First-principles data

DFT-HSE06 predicts that (SF3)(BF4) (trifluorosulfonium tetrafluoroborate) (#196) has a calculated smallest direct gap of 6.88 eV.